formula  theory  remark  log10 of the forward rate coefficient in s⁻¹ at 200 °C  log10 of the forward rate coefficient in s⁻¹ at 300 °C  log10 of the forward rate coefficient in s⁻¹ at 400 °C  log10 of the backward rate constant in site⁻¹ s⁻¹ at 300 °C and unit coverages
surface reaction SiClN(CH3)2(ads) → SiN(CH3)2(ads) + Cl(ads) on C49-TiSi2(021) with Si termination (lattice parameters a < c < b)  harmonic transition-state theory on optB88-vdW//rev-vdW-DF2  the same calculation in rev-vdW-DF2 missed its lab check on barriers  8.3  9.3  10.0  4.1
CH3CH2CH2CH* → CH3CH2CH2C* + H* on Rh(211)  harmonic transition-state theory on RPBE//rev-vdW-DF2  -  10.5  10.8  11.1  8.6